An O atom (bonded to 2 In and 2 Zn; 3.78 Å from the defect) at interstitial H (charge -1; as H on metal; nearest metals Zn at 1.6 Å, Zn at 2.6 Å, Ga at 2.7 Å, Zn at 3.1 Å and In at 3.1 Å) in low-density a-InGaZnO4 (ρ = 5.24 g/cm³) was studied in r2SCAN meta-GGA (remark: not checked against measurements; a learned potential made the glass; usually not the lowest form at this charge; without the cell's charged background, about 0.2 eV higher per unit of positive charge; with the core hole its sign may differ), where its initial-state O 1s core-level shift (CLS) from the mean O binding energy in the defect-free film equals 0.34 eV and its O 1s binding energy shift in the initial-state approximation, relative to the same atom without the defect equals -0.03 eV.